Simulation summary

## polar Pca2₁ HfO2 with cation-site fractions of 6.25% Si and 6.25% Ti, all stresses relaxed to zero, one SQS model Hf28Si2Ti2O64, homogeneous (not domain-wall) switching with polar and spacer layers swapped
HSE06 on r2SCAN+rVV10 geometries results
remark: the polar phase is strongly distorted
calculated electronic band gap (at the transition state): 5.00 eV

## the reaction N2H4* → NH2NH* + H* on Ru(0001) precovered with 1.3 chd per nm², 1.59 nm² cell, chd: 1,3-cyclohexadiene
RPBE//rev-vdW-DF2 results
remark: the search may have missed a lower arrangement of the layer; the clean surface's cell may differ in width
ΔEa,app (covered − clean), with gas-phase reference states: 0.30 eV

## Co occupying Al sites at a symmetric tilt boundary in CsCl-type NiAl (Σ = 5, boundary plane (210), tilt axis [001]), with 2.73 solute atoms per square nanometre
LDA + Landauer transport results
remark: the same calculation in r2SCAN missed its lab check on pure metals' clean boundaries; what a magnetic solute adds depends strongly on the functional; the functionals differ on the solute's moment; may not be converged
spin-resolved specific resistance (spin up): 1.91 fΩ m²
RA_↓: 2.05 fΩ m²

## hydroxylated monoclinic ZrO2(-111), with 2.3 terminal OH, 2.3 bridging OH and 2.3 H2O per nm², reaction O-H* + AlCl3 → O-AlCl2* + HCl (first ligand exchange), 1.33 nm² cell
r2SCAN+rVV10 results
pre-reaction HOMO level of the slab relative to E_vac: -6.65 eV
lowest unoccupied eigenvalue of the slab prior to the step (E_vac = 0): -2.17 eV

## gaseous AsH2(OtBu), name: (tert-butoxy)arsine
binary-encounter-Bethe (BEB) theory on G0W0 levels//ωB97X-D3(BJ) results
remark: not checked against measurements
total electron-impact ionization cross section at 70 eV: 18.0 Å²
total electron-impact ionization cross section at 100 eV: 17.4 Å²
total electron-impact ionization cross section at 200 eV: 13.7 Å²
total electron-impact ionization cross section at 500 eV: 7.98 Å²
total electron-impact ionization cross section at 1000 eV: 4.82 Å²

## wurtzite Zn0.67Mg0.33O with Ce on 4.17% of the cation sites and compensating vacancies on 4.17% of the cation sites, stress-free, one quasi-random Zn28Mg16Ce2O48 cell, uniform polarization reversal through the layered hexagonal structure
PBEsol results
remark: the same calculation in r2SCAN+rVV10 missed its lab check; real films switch at far lower fields
intrinsic coercive field for forward switching, from the steepest slope of the energy path: 7.8 MV/cm
Ec,int from the path's maximum slope, backward direction: 9.8 MV/cm

## Si2Cl6 adsorbed on amorphous HfO2 with 6.7 F per nm², coverage 0.84 per nm², intact
HSE06-D3//r2SCAN+rVV10 results
remark: not checked against measurements; one small patch, and a learned potential made the glass; the surface is metastable, as it has a lower form; at best metastable, as a reacted form is lower in r2SCAN+rVV10
adsorption energy (negative if bound): -1.22 eV

## V_O-2H complex in a-GaZnO with Ga:Zn = 1:5, site-averaged
HSE06 (relaxed in HSE06) + transition-state theory with r2SCAN prefactors results
remark: a learned potential made the glass; not checked against measurements
log10 k, k in s⁻¹, for the lowest-barrier conversion of two H on metals into H2, charge state 0, 100 °C: -12.9
log10 k, k in s⁻¹, for the lowest-barrier conversion of two H on metals into H2, charge state 0, 250 °C: -5.2
log10 k, k in s⁻¹, for the lowest-barrier conversion of two H on metals into H2, charge state 0, 400 °C: -0.9

## zinc-blende GaAs (F-43m), substitutional Cl on the As site, M_tot = 0 μ_B at q = +2, M_tot = 1 μ_B at q = +1
DD-r2SCAN results
remark: one charge is never the lowest (negative U); such values missed their lab check
energy released on relaxing charge state +2 from the equilibrium geometry of charge state +1 to its own: 0.53 eV
Huang–Rhys factor S for relaxation in charge state +2 from the geometry of charge state +1: 35
effective phonon energy at charge +2, +2/+1 configuration coordinate: 15 meV
effective phonon energy at charge +1, +2/+1 configuration coordinate: 13 meV
0 K emission peak width (FWHM) for capture of a VBM hole by the +1 charge state: 0.22 eV

## zircon-type HfSiO4, substitutional Cu on the Hf site, M_tot = 2 μ_B at q = -1, M_tot = 1 μ_B at q = -2
DD-r2SCAN results
remark: such barriers missed their lab check, and real ones can be far lower
Marcus-theory energy barrier to hole capture, initial charge -2: 0.16 eV

## uncoated ZrN(100) substrate, ordered monolayer of the carboxylic acid C19H38O2 (R-COOH → RCOO* + ½ H2, R = octadecyl), packing density 3.18 molecules/nm², 1 per supercell
rev-vdW-DF2 results
remark: this kind of calculation missed its lab check
SAM thickness (uncoated surface's top atom to molecules' top atom, H atoms excluded): 15.7 Å

## ZrSiO4 (I41/amd), P on Si's site next to interstitial H, charge -1, spin 1/2, about C1 symmetry, nucleus: Si with 4 O at 1.62 to 1.63 Å, 3.01 Å from the atom with the most spin
r2SCAN on HSE06 geometries results
remark: this charge is never the stable one; the isotropic part lacks core polarization
isotropic hyperfine constant a(²⁹Si): -0.88 MHz
anisotropic part b of the silicon-29 hyperfine interaction (where A∥ = a + 2b): -0.32 MHz

## amorphous Ga-Zn oxide (Ga:Zn = 5:1), H atom (neighbours Ga at 1.64 Å (which has 5 O), Ga at 1.71 Å (4 O); nearest O at 2.25 and 2.38 Å) at interstitial H (charge -1; as H on metal; nearest metals Ga at 1.6 Å, Ga at 1.7 Å, Ga at 2.8 Å, Ga at 3.0 Å and Ga at 3.1 Å)
LAK on r2SCAN geometries results
remark: such values missed their lab check, which had only other elements; a learned potential made the glass; usually not the lowest form at this charge
nuclear quadrupole coupling constant C_Q of ²H: 0.099 MHz
asymmetry parameter of the nuclear quadrupole interaction: 0.09

## the reaction Si2Cl6* → SiCl2SiCl3* + Cl* on Si-terminated IrSi(011) (axes b < a < c) precovered with 2.5 CH2CHCH2 per nm², 1.57 nm² cell
rev-vdW-DF2 results
remark: the barrier may be too high, as the path starts above the reactants' lowest state
breaking Si-Cl bond distance at the TS: 2.13 Å
magnitude of the imaginary vibrational wavenumber at the saddle point, slab kept rigid: 98 cm-1
net Bader charge of the adsorbate at the transition state: -0.30 e
zero-point energy contribution to the forward activation barrier: -0.03 eV

## amorphous LaAlO3, reaction Al-O + CH3OH → Al-OCH3 + H-O of one molecule with one Al-O bond, at one 1.81 Å bond picked as typical, with the attacked Al bonded to 4 O, and the leaving O to 2 Al and 2 La at angles of 94°, 97° and 158° to the bond
PBE0-D3(BJ) on r2SCAN+rVV10 geometries results
remark: barely checked against measurements; a learned potential made the glass; other bonds change too; probably about 0.2 eV too low, to judge by coupled cluster on molecules; the search is unsure in glasses with a metal; includes the molecule's move from another atom, where it may react more easily; the attacked bond doesn't fully break
activation energy Ea from the lowest-energy pre-reaction state at the bond: 0.93 eV

## gaseous SiHBrI, name: bromoiodosilyl radical
G0W0@ωB97X-D3(BJ)//ωB97X-D3(BJ) results
remark: not checked against measurements
electron binding energy of occupied level 13, numbered downward from the highest with degenerate levels taken together: 24.7 eV

## α-cristobalite SiO2(101) with a single-silanol density of 4.9 nm⁻², band of the O-C stretch of CH3 bonded to O (the 2nd highest in wavenumber of 3 such; one mode per cell) at the reacting site before the step O-Hf(OMe)3* → O-HfH(OMe)2* + H2C=O (earlier: Hf(OMe)4 monomer binds at O-H and loses OMe as MeOH), A_cell = 1.6 nm²
rev-vdW-DF2 results
average length of the bonds undergoing the stretching vibration: 1.422 Å

## reaction of PtF6(g) with 3 (CH3)3CNH2(g) to give Pt(s), 3 CH3C(CH2)NH2(g), 3/2 C2H4(g) and 6 HF(g)
rev-vdW-DF2 results
remark: this method missed its lab check, putting depositions too far uphill
electronic reaction energy ΔEr: -3.12 eV
Gibbs free energy of reaction at 200 °C and 1 bar partial pressure of each gas: -8.26 eV
Gibbs free energy of reaction at 300 °C and 1 bar partial pressure of each gas: -9.24 eV
Gibbs free energy of reaction at 400 °C and 1 bar partial pressure of each gas: -10.23 eV

## rutile TiO2 (P42/mnm), substitutional Os on the Ti site, M_tot = 2 μ_B at q = 0, M_tot = 1 μ_B at q = -1
HISS results
remark: depends on the cell's size; the host also self-traps holes; such values missed their lab check
0 K emission peak width (FWHM) for capture of a VBM hole by the -1 charge state: 0.54 eV

## cubic Y2O3 (Ia-3), Hf on Y's site next to interstitial H, charge 0, on the Y site with 6 O at 2.28 Å, atom: Y with 6 O at 2.23 to 2.43 Å and 1 H at 2.28 Å, 2.3 Å from the defect
r2SCAN ΔSCF results
remark: such values missed their lab check, which had only other elements
Y 3d XPS chemical shift vs. the equivalent site in the defect-free crystal: 0.05 eV
Y 3d core-level shift with respect to the site-averaged pristine bulk value: 0.02 eV
initial-state term of ΔEB(Y 3d) (defective minus perfect crystal, same site): 0.12 eV
final-state contribution to the Y 3d core-level shift relative to the same site in the perfect crystal: -0.07 eV

## a-In-Mg-O (In:Mg = 5:1) containing an H_i defect, H bound to a pair of In atoms at distances of 1.91 and 1.95 Å, q = -1, no O closer to H than the one at 2.51 Å
r²SCAN results
remark: a learned potential made the glass; this method's wavenumbers just missed their lab check
highest H vibrational frequency in the harmonic approximation: 1437 cm-1
Bader charge of H: -0.47 e

## wurtzite GaN (P63mc), substitutional Re on the Ga site, charge state +2, 2 unpaired electrons, free-carrier scattering neglected, defect concentration 1 × 10²⁰ cm⁻³, directionally averaged
PBEsol (partly with r2SCAN force constants) + T-matrix and Boltzmann transport results
remark: the same calculation in r2SCAN missed its lab check on dopants that give free carriers; leaves out scattering by the defect's spin or reorientation; from a small supercell, whose images affect the defect strongly
lattice thermal conductivity at 300 K with defect scattering from the mass difference only: 109 W/m-K

## the gas-phase protolysis YCl3 + CH3CH(CH3)OH → Y(CH3CH(CH3)O)Cl2 + HCl
collision-limit rate theory on ωB97M-V//ωB97X-D3(BJ) results
remark: this method missed its lab check on rates; no saddle was found, and the real rate may be far lower; the pair may be trapped as a complex
log10 of an upper bound on the high-pressure-limit rate coefficient in cm³ molecule⁻¹ s⁻¹ at 100 °C: -13.8
log10 of an upper bound on the high-pressure-limit rate coefficient in cm³ molecule⁻¹ s⁻¹ at 200 °C: -13.0
log10 of an upper bound on the high-pressure-limit rate coefficient in cm³ molecule⁻¹ s⁻¹ at 300 °C: -12.5
log10 of an upper bound on the high-pressure-limit rate coefficient in cm³ molecule⁻¹ s⁻¹ at 400 °C: -12.1

## Si3N4/Al0.25Ga0.75N system (polar Al0.25Ga0.75N orientations), Si atom (bonded to 3 N at 1.72 to 1.82 Å; 1.7 Å from the defect's centre; 0.8 Å into the amorphous Si3N4 from the interface at the N face (000-1) of Al0.25Ga0.75N) at an N vacancy (charge +1; 0.8 Å into the Al0.25Ga0.75N from the interface at the N face (000-1) of Al0.25Ga0.75N) in a stack
PBEsol ΔSCF on HSE06 geometries results
remark: atoms' shifts narrowly missed their lab check; one small model of the interface; the frozen core made Si's shifts 12% too large in test molecules
ΔBE(Si 2p) vs. the interior mean of defect-free amorphous Si3N4: 0.18 eV
Si 2p ΔBE (initial-state part, ref. mean BE inside a-Si3N4 without the defect): 0.85 eV
final-state contribution to the Si 2p core-level shift relative to the mean line inside defect-free amorphous Si3N4: -0.67 eV

## bare RuAl(110), ordered monolayer of the thiol C2H6S (R-SH → RS* + ½ H2, R = ethyl), 3.99 molecules per nm², 1 per cell
optB88-vdW on rev-vdW-DF2 geometries results
remark: not checked against measurements; r2SCAN+rVV10's magnetism here may be an artefact
monolayer formation energy per molecule from the uncoated substrate and the vapor (negative values favorable): -2.23 eV

## (0001)-oriented wurtzite-phase ZnO, surface-hydroxylated to 5.6 bridging OH groups/nm², surface O atom (bonded to H and 2 Zn; accepting an H bond from O; 0.2 Å above the adsorbate-free surface's top heavy atom; one of 2 alike) beside intact adsorbed SiMe2(NMe2)2, coverage = 0.92/nm2
r2SCAN on r2SCAN+rVV10 geometries results
remark: the slab has an unscreened polarization field; a bond of the surface opens
net Bader charge of the oxygen atom in the ground state: -1.26 e
Bader charge of O with the core hole (hole charge included): -0.82 e

## tetragonal SrTiO3 (I4/mcm), Co on Ti's site, charge +1, spin 1, about C1 symmetry, nucleus: O with 1 Co at 1.76 Å, 1 Ti at 2.25 Å and 4 Sr at 2.68 to 2.81 Å, 1.76 Å from the atom with the most spin
HSE06 results
remark: a lower, rearranged state exists; some of the distortion may be the host's own
isotropic hyperfine parameter a for ¹⁷O: -13.8 MHz
¹⁷O anisotropic HFCC A_aniso (A∥ = A_iso + 2A_aniso): 14.1 MHz
eQV_zz/h at the ¹⁷O nucleus: -5.49 MHz
nuclear quadrupole coupling asymmetry η: 0.06
local spin population from Voronoi analysis: 0.255 electrons
atomic s spin population ρs (PAW sphere): 0.005 electrons

## SiF2I2* → SiFI2* + F* on the Mo/Si-terminated (110) surface of tetragonal MoSi2
harmonic transition-state theory on RPBE//rev-vdW-DF2 results
remark: the barrier may be too low, as DFT didn't follow the whole path
log10(kf/s⁻¹) at 200 °C: 5.0
log10(kf/s⁻¹) at 300 °C: 6.4
log10(kf/s⁻¹) at 400 °C: 7.3
lg(k_rev/s⁻¹) at 300 °C, site-normalised, unit coverages: 2.6
log10 γ at 300 °C, γ = reaction probability per gas-surface collision: -4.5

## 4H-SiC, complex formed by substitutional P on the C site and substitutional vanadium on the Si site, 4H polytype, charge +1, spin 1/2, on the quasi-cubic site of C and the quasi-cubic site of Si, about Cs symmetry, nucleus: P with 3 Si at 2.17 Å and 1 V at 2.31 Å, part of the defect, 2.31 Å from the atom with the most spin
HSE06 results
local spin population from Voronoi analysis: -0.005 electrons
atomic s spin population ρs (PAW sphere): -0.004 electrons
site-projected net spin of p character (PAW sphere): -0.014 electrons
atomic d spin population ρd (PAW sphere): 0.006 electrons

## C on O's site with added H near the interface of amorphous Al2O3 on amorphous InGaZn4O7, 0.3 Å into the amorphous Al2O3 from interface 1
HSE06 results
remark: one site in one model; this method missed its lab check
defect level (+1/-1) above EV of a-InGaZn4O7: 2.37 eV

## monoclinic Ga2O3, complex formed by substitutional Cl on the O site and substitutional N on the O site, charge +1, spin 1/2, on the O site with 3 Ga at a mean 1.91 Å and the O site with 3 Ga at a mean 1.87 Å, about C1 symmetry, nucleus: Ga with 3 O at 1.83 to 1.86 Å and 1 N at 1.90 Å, 1.9 Å from the atom with the most spin
PBEsol on HSE06 geometries results
remark: the isotropic part lacks core polarization
gallium-69 contact hyperfine constant: -109 MHz
b(⁶⁹Ga) (axial hf term, A∥ = a + 2b): 2.55 MHz

## transition state for O diffusion into Rh(100), 1.7 O atoms per nm², between the lowest-energy site up to 2.15 Å below the surface and the lowest-energy site 2.15–4.3 Å below it
rev-vdW-DF2 results
remark: the saddle leads to a state with a displaced host atom
maximum host-atom displacement: 0.83 Å
E_strain(host): 2.37 eV